According to HSE06, V_O near the a-Al2O3/β-Ga2O3(-201) interface (1.1 Å into the β-Ga2O3 from interface 1, total charge +2, reaction: H in the O vacancy + H on a nearby anion → the vacancy + H2) (remark: one path at one site in one model; the reactants have a lower arrangement; not checked against measurements) has a forward reaction barrier of 0.49 eV and an energy of reaction (final minus initial state) of 0.27 eV.
At the LAK on r2SCAN geometries level, an O atom (bonded to 1 Ga and 3 Zn; 2.43 Å from the defect) at an O vacancy holding one H (charge -1; as H on metal; the missing O was bonded to 1 In and 3 Zn; nearest metals Ga at 1.5 Å, In at 1.8 Å, Zn at 2.5 Å, Zn at 2.6 Å and Zn at 3.3 Å) in amorphous multicomponent oxide with In, Ga and Zn cations in a mole ratio of 1:1:4 (remark: such values missed their lab check; a learned potential made the glass; metals trap two of the electrons, and in HSE06 such forms are almost never as stable as charge +1) shows a ¹⁷O C_Q of 1.13 MHz.
At the PBEsol at r2SCAN's lattice level, the F-vacancy pair (F_{N}–V_{Ga}) in gallium mononitride (GaN) (charge -1, Cs symmetry) shows an average distance between the defect F and its 3 neighbouring Ga atoms in a supercell of 72 lattice sites sampled at a single k-point of 2.088 angstrom.
At the RPBE//rev-vdW-DF2 level, the Langmuir–Hinshelwood step N(CH3)2* + CH3OH* → HN(CH3)2* + CH3O* on Mo(111) (remark: not checked against measurements) shows an energy change of the surface reaction, each species adsorbed on its own of -0.67 eV.
According to r2SCAN, In-alloyed layered hexagonal AlN (buckling fixed at zero) with an overall In cation fraction of 8.33% and doped and undoped layers alternating along the c axis (stress-free, Al44In4N48 cell) (remark: not checked against measurements) has a relative energy with respect to the wurtzite phase of 291.0 meV per formula unit.
At the HSE06 on r2SCAN geometries level, a Zn atom (bonded to 4 O; 2.84 Å from the defect) at an O vacancy holding two H (charge 0; as two H on metals; the missing O was bonded to 1 In, 1 Ga and 1 Zn; nearest metals Zn at 2.1 Å, In at 2.1 Å, Zn at 2.7 Å, Ga at 3.0 Å and Ga at 3.1 Å) in a-InGaZnO4 (cooling rate 3 K/ps) (remark: such values missed their lab check; a learned potential made the glass) shows a ⁶⁷Zn NQCC (C_Q) of 22.1 MHz.
According to r2SCAN on r2SCAN+rVV10 geometries, a Cl atom (bonded to Al and Ni of the surface) of reacted PCl3 (split into P (on Al and Ni) and 3 × Cl (on Al and Ni)) on bare NiAl (110) substrate (coverage 1.08 per nm²) (remark: other products may be lower) has a Bader effective charge of chlorine in the ground state of -0.73 e, a Bader charge on core-ionised Cl, counting the hole's positive charge of -0.11 e and an increase in the adsorbate's Bader electron population with the core hole (an overestimate of the charge transfer) of 0.46.
At the CCSD(T)//ωB97X-D3(BJ) level, the gas-phase electron–VF4 collision process yielding the VF3⁺ fragment ion, a neutral F atom and 2 free electrons (remark: not checked against measurements; some of this molecule's thresholds have a large triples correction; a structure keeps a stray imaginary mode) shows a thermochemical threshold at 0 K of 14.79 eV.
According to harmonic transition-state theory on optB88-vdW//rev-vdW-DF2, the reaction SiCl3F* → SiCl3* + F* on Si-terminated CoSi2(111) (remark: the same calculation in rev-vdW-DF2 missed its lab check on barriers) has a log10 of the forward rate coefficient in s⁻¹ at 200 °C of -1.3, a log10 of the forward rate coefficient in s⁻¹ at 300 °C of 1.0, a log10 of the forward rate coefficient in s⁻¹ at 400 °C of 2.7, a log10 of the backward rate constant in site⁻¹ s⁻¹ at 300 °C and unit coverages of -2.7 and a reactive sticking coefficient at 300 °C (log10) of -11.1.
According to HSE06 ΔSCF, an O atom (bonded to 2 Si at 1.59 to 1.63 Å with an angle of 132°; 4.6 Å into the amorphous SiO2 from the interface) in a stack of amorphous SiO2 on amorphous InGaZnO4 (model 2) (remark: atoms' shifts narrowly missed their lab check; one small model of the interface; includes this model's interface dipole) has a core-level shift (CLS) of O 1s from its mean binding energy at interior sites of the amorphous InGaZnO4 of 2.00 eV.
According to ωB97M-V with measured sublimation enthalpies, the reaction Ru(C2H5)Cp(CO)2(g) → Ru(s) + 3/2 C2H4(g) + 2 C2H2(g) + 2 CO(g) (remark: this method missed its lab check) has a heat of reaction at 298 K (ΔH) of 5.24 eV.
According to r2SCAN, alpha-NbPd3 (remark: not checked against measurements) has an area fraction of open FS sheets of 79 %, a closed hole pocket share of the Fermi surface area of 12 % and a closed electron pocket share of the Fermi surface area of 9 %.